harmonic transition-state theory on rev-vdW-DF2 predicts that formation of cyclo[C(CH₂CH)CH(O)CHCHCHCH]* and H* from cyclo[C(CH₂CH₂)CH(O)CHCHCHCH]* on the Ru(101̄1) facet (remark: this method missed its lab check on barriers) has a log10 of the forward rate coefficient in s⁻¹ at 200 °C of 11.2, a log10 of the forward rate coefficient in s⁻¹ at 300 °C of 11.6, a log10 of the forward rate coefficient in s⁻¹ at 400 °C of 11.8 and a base-10 logarithm of the per-site reverse rate constant in s⁻¹ at 300 °C and unit coverages of 7.4.
harmonic transition-state theory on RPBE//rev-vdW-DF2 gives CH₂CHCCH* dissociation to CH₂CHCC* + H* at the (111) surface of molybdenum a log10 of the forward rate coefficient in s⁻¹ at 200 °C of 10.3, a log10 of the forward rate coefficient in s⁻¹ at 300 °C of 10.8, a log10 of the forward rate coefficient in s⁻¹ at 400 °C of 11.2, a base-10 logarithm of the per-site reverse rate constant in s⁻¹ at 300 °C and unit coverages of 5.1 and a common logarithm of the reaction probability per molecule striking the surface from the gas at 300 °C of 0.0.